{"formula": "ZnGa2Po2Te2", "sg": "C2", "xc": "PBEsol", "ρ [g cm⁻³]": 6.747, "mean NN distance [Å]": 2.670, "unit-cell parameter a [Å]": 13.42, "cell parameter along the b axis [Å]": 5.965, "c [Å]": 6.002, "conventional unit-cell parameter β [degrees]": 115.9}
{"formula": "K2SnSeTe", "sg": "P21/m", "xc": "HSE06", "ρ [g cm⁻³]": 3.360, "mean NN distance [Å]": 2.946, "unit-cell parameter a [Å]": 9.251, "cell parameter along the b axis [Å]": 4.485, "c [Å]": 9.850, "conventional unit-cell parameter β [degrees]": 102.6}
{"formula": "Fe2Se2S", "sg": "C2", "xc": "PBEsol", "ρ [g cm⁻³]": 6.793, "mean NN distance [Å]": 2.266, "unit-cell parameter a [Å]": 10.08, "cell parameter along the b axis [Å]": 5.971, "c [Å]": 5.922, "conventional unit-cell parameter β [degrees]": 124.1}
{"formula": "Ca4Cd3Ag", "sg": "Im-3m", "xc": "r2SCAN", "ρ [g cm⁻³]": 4.629, "mean NN distance [Å]": 3.279, "unit-cell parameter a [Å]": 7.573, "average distance d_avg from Ag to the 8 nearest atoms [Å]": 3.279, "average distance d_avg from Cd to the 8 nearest atoms [Å]": 3.279}
{"formula": "Ge2TeSeS5", "sg": "Cm", "xc": "r2SCAN+rVV10", "ρ [g cm⁻³]": 4.290, "mean NN distance [Å]": 2.447, "unit-cell parameter a [Å]": 15.58, "cell parameter along the b axis [Å]": 3.564, "c [Å]": 7.369, "conventional unit-cell parameter β [degrees]": 104.3}
{"formula": "ordered NbCu2Al0.75Ga0.25", "sg": "I4/mmm", "xc": "r2SCAN", "ρ [g cm⁻³]": 7.736, "mean NN distance [Å]": 2.582, "unit-cell parameter a [Å]": 5.670, "c [Å]": 13.76, "average distance d_avg from Al to the 12 nearest atoms [Å]": 2.626, "average distance d_avg from Ga to the 12 nearest atoms [Å]": 2.627}
{"formula": "Cs2Rb2OBr2", "sg": "I4/mmm", "xc": "HSE06", "ρ [g cm⁻³]": 3.640, "mean NN distance [Å]": 3.034, "unit-cell parameter a [Å]": 5.551, "c [Å]": 18.14, "avg. NN distance (Rb) [Å]": 2.776, "avg. NN distance (Cs) [Å]": 2.767}
{"formula": "Ba4GeTeIBr", "sg": "P2/m", "xc": "r2SCAN", "ρ [g cm⁻³]": 4.627, "mean NN distance [Å]": 3.366, "unit-cell parameter a [Å]": 8.488, "cell parameter along the b axis [Å]": 4.941, "c [Å]": 8.668, "conventional unit-cell parameter β [degrees]": 109.3}
{"formula": "Si2GeC2", "sg": "Cm", "xc": "r2SCAN", "ρ [g cm⁻³]": 4.128, "mean NN distance [Å]": 1.949, "unit-cell parameter a [Å]": 17.15, "cell parameter along the b axis [Å]": 3.198, "c [Å]": 4.654, "conventional unit-cell parameter β [degrees]": 105.6}
{"formula": "Fe5SbAs3", "sg": "Imm2", "xc": "r2SCAN", "ρ [g cm⁻³]": 7.435, "mean NN distance [Å]": 2.492, "unit-cell parameter a [Å]": 3.921, "cell parameter along the b axis [Å]": 10.04, "c [Å]": 7.103, "average distance d_avg from Sb to the 7 nearest atoms [Å]": 2.681}
{"formula": "Ni2In3Au5Ag2", "sg": "Imm2", "xc": "r2SCAN", "ρ [g cm⁻³]": 13.34, "mean NN distance [Å]": 2.785, "unit-cell parameter a [Å]": 4.135, "cell parameter along the b axis [Å]": 4.143, "c [Å]": 24.15, "average distance d_avg from Au to the 12 nearest atoms [Å]": 2.913}
{"formula": "Cu4Ga3FeS8", "sg": "C2", "xc": "r2SCAN", "ρ [g cm⁻³]": 4.343, "mean NN distance [Å]": 2.283, "unit-cell parameter a [Å]": 7.507, "cell parameter along the b axis [Å]": 10.52, "c [Å]": 7.508, "conventional unit-cell parameter β [degrees]": 90.06}
{"formula": "Ag2Au6Sn", "sg": "Immm", "xc": "r2SCAN", "ρ [g cm⁻³]": 15.46, "mean NN distance [Å]": 2.896, "average distance d_avg from Ag to the 12 nearest atoms [Å]": 2.935, "average distance d_avg from Au to the 12 nearest atoms [Å]": 2.948}
{"formula": "Ba2MnSi3", "sg": "Fmmm", "xc": "r2SCAN", "ρ [g cm⁻³]": 4.298, "mean NN distance [Å]": 2.788, "unit-cell parameter a [Å]": 8.512, "cell parameter along the b axis [Å]": 10.18, "c [Å]": 14.77, "average distance d_avg from Mn to the 3 nearest atoms [Å]": 2.503}
{"formula": "ordered Cs0.5Rb0.5BrF", "sg": "Cmcm", "xc": "HSE06", "ρ [g cm⁻³]": 3.861, "mean NN distance [Å]": 2.571, "unit-cell parameter a [Å]": 5.979, "cell parameter along the b axis [Å]": 19.99, "c [Å]": 5.992, "average distance d_avg from Rb to the 5 nearest atoms [Å]": 2.949}
{"formula": "ordered Zr1.5Ti0.5WSi2", "sg": "Amm2", "xc": "r2SCAN", "ρ [g cm⁻³]": 8.075, "mean NN distance [Å]": 2.533, "unit-cell parameter a [Å]": 3.724, "cell parameter along the b axis [Å]": 9.475, "c [Å]": 9.343, "average distance d_avg from Ti to the 6 nearest atoms [Å]": 2.659}
{"formula": "Pb2SnSTeSe", "sg": "Cmcm", "xc": "HSE06", "ρ [g cm⁻³]": 7.096, "mean NN distance [Å]": 2.897, "unit-cell parameter a [Å]": 6.229, "cell parameter along the b axis [Å]": 18.62, "c [Å]": 6.229, "average distance d_avg from Se to the 6 nearest atoms [Å]": 3.122}
{"formula": "HfZr3Mn4Rh4Ge4", "sg": "P-43m", "xc": "HSE06", "ρ [g cm⁻³]": 9.811, "mean NN distance [Å]": 2.660, "unit-cell parameter a [Å]": 6.150, "average distance d_avg from Zr to the 8 nearest atoms [Å]": 2.665, "average distance d_avg from Hf to the 8 nearest atoms [Å]": 2.657}
{"formula": "ordered Cd0.75Hg0.25Se0.5S0.5", "sg": "Amm2", "xc": "r2SCAN", "ρ [g cm⁻³]": 5.773, "mean NN distance [Å]": 2.585, "unit-cell parameter a [Å]": 4.264, "cell parameter along the b axis [Å]": 8.521, "c [Å]": 12.03, "average distance d_avg from S to the 4 nearest atoms [Å]": 2.568}
{"formula": "Nb3V2Tl", "sg": "Cmmm", "xc": "r2SCAN", "ρ [g cm⁻³]": 9.388, "mean NN distance [Å]": 2.676, "unit-cell parameter a [Å]": 4.727, "cell parameter along the b axis [Å]": 13.17, "c [Å]": 3.324, "average distance d_avg from V to the 2 nearest atoms [Å]": 2.610}
{"formula": "Ba2MgGa2As4", "sg": "C2/m", "xc": "r2SCAN", "ρ [g cm⁻³]": 5.276, "mean NN distance [Å]": 2.687, "unit-cell parameter a [Å]": 15.98, "cell parameter along the b axis [Å]": 4.069, "c [Å]": 7.552, "conventional unit-cell parameter β [degrees]": 108.9}
{"formula": "Pt12Co2Ni", "sg": "I4/m", "xc": "r2SCAN", "ρ [g cm⁻³]": 19.01, "mean NN distance [Å]": 2.714, "unit-cell parameter a [Å]": 6.134, "c [Å]": 11.69, "average distance d_avg from Ni to the 12 nearest atoms [Å]": 2.739, "average distance d_avg from Co to the 12 nearest atoms [Å]": 2.740}
{"formula": "NiZr", "sg": "I4/mmm", "xc": "r2SCAN", "ρ [g cm⁻³]": 7.659, "mean NN distance [Å]": 2.679, "unit-cell parameter a [Å]": 6.459, "c [Å]": 12.47, "average distance d_avg from Zr to the 8 nearest atoms [Å]": 2.772}
{"formula": "Ta3TiV6Cu2", "sg": "R3m", "xc": "r2SCAN", "ρ [g cm⁻³]": 9.777, "mean NN distance [Å]": 2.595, "unit-cell parameter a [Å]": 4.887, "c [Å]": 25.21, "average distance d_avg from Ti to the 16 nearest atoms [Å]": 2.947, "average distance d_avg from Ta to the 16 nearest atoms [Å]": 2.950}
{"formula": "WAu4", "sg": "I4/m", "xc": "r2SCAN", "ρ [g cm⁻³]": 18.94, "mean NN distance [Å]": 2.831, "unit-cell parameter a [Å]": 6.386, "c [Å]": 4.178, "average distance d_avg from Au to the 12 nearest atoms [Å]": 2.894}
{"formula": "ordered Zr2AuZn0.25Hg0.75", "sg": "Immm", "xc": "PBEsol", "ρ [g cm⁻³]": 11.72, "mean NN distance [Å]": 2.963, "unit-cell parameter a [Å]": 6.109, "cell parameter along the b axis [Å]": 8.359, "c [Å]": 12.12, "average distance d_avg from Zn to the 12 nearest atoms [Å]": 2.978}
{"formula": "Sb4As2Se2S", "sg": "C2/m", "xc": "PBEsol", "ρ [g cm⁻³]": 5.910, "mean NN distance [Å]": 2.753, "unit-cell parameter a [Å]": 13.57, "cell parameter along the b axis [Å]": 3.973, "c [Å]": 9.967, "conventional unit-cell parameter β [degrees]": 120.2}
{"formula": "ordered Mg1.5Cd0.5Pt3Si", "sg": "R3m", "xc": "r2SCAN", "ρ [g cm⁻³]": 12.08, "mean NN distance [Å]": 2.567, "unit-cell parameter a [Å]": 5.455, "c [Å]": 22.60, "average distance d_avg from Mg to the 16 nearest atoms [Å]": 3.071, "average distance d_avg from Cd to the 16 nearest atoms [Å]": 3.079}
{"formula": "Fe13Co2Ir", "sg": "P4/mmm", "xc": "r2SCAN", "ρ [g cm⁻³]": 9.090, "mean NN distance [Å]": 2.470, "unit-cell parameter a [Å]": 5.742, "c [Å]": 5.740, "average distance d_avg from Ir to the 8 nearest atoms [Å]": 2.519, "average distance d_avg from Co to the 8 nearest atoms [Å]": 2.486}
{"formula": "SnPb2CdS4", "sg": "P4/mmm", "xc": "r2SCAN", "ρ [g cm⁻³]": 6.527, "mean NN distance [Å]": 2.908, "unit-cell parameter a [Å]": 5.818, "c [Å]": 5.816, "average distance d_avg from Sn to the 6 nearest atoms [Å]": 2.909, "average distance d_avg from Pb to the 6 nearest atoms [Å]": 2.909}
{"formula": "ordered In2Si0.75Ge0.25O", "sg": "C2", "xc": "r2SCAN", "ρ [g cm⁻³]": 5.526, "mean NN distance [Å]": 2.338, "unit-cell parameter a [Å]": 7.714, "cell parameter along the b axis [Å]": 11.51, "c [Å]": 7.713, "conventional unit-cell parameter β [degrees]": 90.01}
{"formula": "ordered TiTa0.5Nb0.5Se4", "sg": "Cm", "xc": "PBEsol", "ρ [g cm⁻³]": 5.866, "mean NN distance [Å]": 2.484, "unit-cell parameter a [Å]": 15.12, "cell parameter along the b axis [Å]": 5.074, "c [Å]": 7.818, "conventional unit-cell parameter β [degrees]": 109.1}